| Crystal | Symmetry | System | Theory | Remark | Result |
|---|---|---|---|---|---|
| [Ta(C6H6NO6)(OH)2(H2O)] dissolved in water | - | pentagonal bipyramidal, singlet, ligand bound by 1 amine N and 3 carboxyl O; ligand, in any protonation state: nitrilotriacetate | B3LYP-D4/C-PCM with no outer waters | - | length of the O–H bond to the most positive H atom 0.972 Å; zero-point energy 483.7 kJ/mol; CN_Ta 7 |
| decomposition of HCOOH* into COOH* and H* over Rh(111) with MeCp preadsorbed at 1.9 × 10¹⁴ cm⁻² | - | supercell area of 1.57 nm² | harmonic transition-state theory on r2SCAN+rVV10//rev-vdW-DF2 | the same calculation in rev-vdW-DF2 missed its lab check on clean surfaces' barriers; the slab's lower magnetic state isn't used | log10 of the forward rate coefficient in s⁻¹ at 200 °C 9.8; log10 of the forward rate coefficient in s⁻¹ at 300 °C 10.3; log10 of the forward rate coefficient in s⁻¹ at 400 °C 10.7; lg(k_rev/s⁻¹) at 300 °C, site-normalised, unit coverages 1.6 |
| the reaction SiH2Cl2* → SiH2Cl* + Cl* on Ni-terminated δ-Ni2Si(100) (axes b < a < c) precovered with 5.7 Cl per nm² | - | 1.05 nm² cell | rev-vdW-DF2 | the barrier may be too high, as the path starts above the reactants' lowest state | stretched Si-Cl bond length in the TS geometry (bond breaking) 2.58 Å; abs(ν_imag) at the TS, rigid slab 60 1/cm; q_ads(TS), net Bader charge -0.19 e; ZPE correction to E_a,fwd -0.01 eV |
| zirconium carbide (ZrC) | Fm-3m, no. 225 | Nb diffusion by exchange with a vacancy, Zr-substitutional, in a pair with V_Zr, rich limits at Δμ_i = 0 or zero vacancy formation energy, whichever is reached first, without other compounds | r2SCAN | this method missed its lab check; a lower path may be missing; may be too low, as another hop didn't converge; diffusion in real samples may be far faster | activation energy of diffusion with equilibrium vacancies, Zr-rich 12.51 eV; activation energy of diffusion with equilibrium vacancies, C-rich 11.37 eV |
| OH on S's site in free-standing monolayer MoSSe (Janus 2H) | - | - | r2SCAN+rVV10 | such values missed their lab check | (+1/0) level relative to the valence band maximum 1.18 eV; (+1/0) level's depth below the conduction band minimum 0.48 eV; (+1/0) charge transition level relative to the vacuum level -4.70 eV |
| SiO2(101) surface (α-cristobalite) bearing 4.9 OH/nm² as single silanols | - | reaction O-SiMe(OMe)2* + O3 → O-Si(OMe)2(OOOMe)* (oxidant's insertion; following O-H* + SiMe(OMe)3 → O-SiMe(OMe)2* + MeOH; the grafted Si is bonded to one O of the surface), 1.63 nm² supercell | rev-vdW-DF2//r2SCAN+rVV10 | not checked against measurements | energy of adsorption before reaction, with negative values for bound states -0.25 eV |
| the reaction SiCl2I2* → SiClI2* + Cl* on Co/Si-terminated CoSi2(110) | - | - | harmonic transition-state theory on RPBE//rev-vdW-DF2 | - | log10 of the forward rate coefficient in s⁻¹ at 200 °C 5.5; log10 of the forward rate coefficient in s⁻¹ at 300 °C 6.9; log10 of the forward rate coefficient in s⁻¹ at 400 °C 7.9; lg(k_rev/s⁻¹) at 300 °C, site-normalised, unit coverages -0.3; log10 of the reaction probability per incident gas molecule at 300 °C -11.5 |
| monoclinic HfO2 | P21/c | C on O's site next to S on O's site, charge +1, spin 1/2, on the O site with 3 Hf at a mean 2.08 Å and the O site with 3 Hf at a mean 2.08 Å, about C1 symmetry, nucleus: C with 1 S at 1.72 Å and 3 Hf at 2.20 to 2.37 Å, part of the defect and with the most spin | HSE06 | - | isotropic HFCC for ¹³C 54.9 MHz; ¹³C anisotropic hyperfine parameter b (A∥ = a + 2b) 57.4 MHz; ∫(ρ↑ − ρ↓) dV over the atom's Voronoi cell 0.630 electrons; s-projected spin magnetization within the atom's PAW sphere 0.019 electrons; p contribution to the site's PAW-sphere spin magnetisation 0.318 electrons |
| Si2H6 adsorbed on Cl-precovered Mo(321) with 7.2 Cl atoms per nm² | - | supercell area of 1.11 nm² | RPBE//rev-vdW-DF2 | the same calculation in rev-vdW-DF2 missed its lab check on clean surfaces; the layer rearranges into a higher form than its reference, and a lower one may exist; an adsorbed state may be short-lived; it may split as it lands | ΔE_ads (negative for stable adsorption) 0.74 eV; adsorption energy difference from the bare surface (positive if weaker) 2.61 eV |
| homogeneous gas-phase protolytic reaction between In(CH3)2Cl and HCl producing In(CH3)Cl2 and CH4 | - | - | transition-state theory with Eckart tunneling on ωB97M-V//ωB97X-D3(BJ) | this method missed its lab check on rates | log10 of the reaction efficiency k/k_coll at 100 °C in the high-pressure limit -9.0; log10 of the reaction efficiency k/k_coll at 200 °C in the high-pressure limit -7.9; log10 of the reaction efficiency k/k_coll at 300 °C in the high-pressure limit -7.2; log10 of the reaction efficiency k/k_coll at 400 °C in the high-pressure limit -6.7 |
| decomposition of surface-bound RuO4 to surface-bound RuO3 and O on Ru(10-15) with 14.8 coadsorbed H atoms per nm² | - | supercell area of 1.35 nm² | harmonic transition-state theory on rev-vdW-DF2 | this method missed its lab check on clean surfaces' barriers; the layer has a lower arrangement that the search missed; may be too fast, as any rise to the separated fragments isn't counted; further bonds break past the saddle | log10 of the probability of reaction per impinging gas molecule at 300 °C, provided the layer does not block it 0.0 |
| solid-phase Mn(C9H9S)(CO)3 | - | molecular solid, P21/m, 2 f.u. per primitive cell | r2SCAN+rVV10//rev-vdW-DF2 | the same calculation in rev-vdW-DF2 missed its lab check on differences between like compounds; melting and decomposition are ignored | log10 VP (Pa, 25 °C) -2.9; log10 VP (Pa, 50 °C) -1.4; log10 VP (Pa, 100 °C) 1.0; log10 VP (Pa, 150 °C) 2.8; sublimation temperature at 1 Torr vapor pressure 402 K |
| clean Ir(111) surface | - | band of the symmetric Mo-F stretch of F bonded to Ir and Mo (mixed with the skeletal bend at Mo bonded to five F and Ir; the higher in wavenumber of 2 such; one mode per cell) at the reacting site after the step MoF6 → MoF5* + F*, 1.0 nm² surface cell | r2SCAN+rVV10 | such values missed their lab check in r2SCAN+rVV10; the product may have lower forms | band position (harmonic approximation) 357 1/cm |
| C | Fd-3m | Al on C's site next to a vacancy of C, charge -2, spin 1/2, about C2h symmetry | DD-PBE0 on HSE06 geometries | - | combined contribution of all aluminum atoms to the net spin magnetisation 0.03 electrons; combined contribution of all carbon atoms to the net spin magnetisation 0.97 electrons |
| NiSi2 | Fm-3m | dissolved Ir, rich limits set by the pure elements or spontaneous vacancies, ignoring other compounds | r2SCAN | not checked against measurements | Q_int (equilibrium, Ni-rich, from the most stable site) 5.23 eV; Q_int (equilibrium, Si-rich, from the most stable site) 5.57 eV |
| NH2/NH-terminated β-Si3N4(0001) (6.0 NH2 nm⁻², 6.0 NH nm⁻²) | - | band of the Si-N stretch of NH2 bonded to Si (mixed with the motion of the slab's own bonds; 5 modes per cell) at the reacting site before the step Mo(CO)6 → Mo(CO)5* + CO, 1.5 nm² surface cell | PBEsol | not checked against measurements | infrared intensity per cell for polarization perpendicular to the surface 81 km/mol |